[vdW-DF2] 2H-tungsten(IV) selenide (space group P6_3/mmc, hexagonal): formation energy from the elements = -0.42 eV per atom [experimental value: formation enthalpy = -185.5 kJ/mol, or -0.6409 eV/atom (powder, 298.15 K, fluorine combustion calorimetry)]